[optB88-vdW] GeSi3O8 (Immm), +3% biaxial strain in the (010) plane: hole mass (harmonic mean over directions) = 1.365 m_e
[r²SCAN+rVV10] MnCd₂S₃ (I4̄m2, No. 119) (remark: doubtful): hole mass (harmonic mean over directions) = 1.681 m_e
[AM05] Sr₂GaNbO₆ (P4/mmm, No. 123): hole mass (harmonic mean over directions) = 1.273 m_e
[r²SCAN+rVV10] W₃MoS₈ (P6̄m2, No. 187): hole mass (harmonic mean over directions) = 0.705 m_e, shear modulus (Hill average) = 42.32 GPa, Young's modulus (Hill average) = 102.7 GPa, elastic constant C11 = 250.2 GPa, elastic constant C12 = 59.79 GPa
[PBEsol] W₃MoSe₆Te₂ (Pmm2, No. 25), under uniaxial strain of +1% in the [001] direction (remark: doubtful): hole mass (harmonic mean over directions) = 0.997 m_e
[rev-vdW-DF2] hexagonal BN, under uniaxial strain of -3% in the [112̄0] direction (remark: doubtful): hole mass (harmonic mean over directions) = 0.953 m_e
[rSCAN] BaCaHf₂O₆ (P4/mmm, No. 123), at p = 10 GPa (remark: doubtful): hole mass (harmonic mean over directions) = 1.240 m_e
[PBE+D3(BJ)] WMoS₄ (P6̄m2, No. 187), +3% equibiaxial strain in (0001): hole mass (harmonic mean over directions) = 0.580 m_e, energy relative to the unstrained cell = 26.35 meV/atom, mean in-plane stress, positive in tension = 7.901 GPa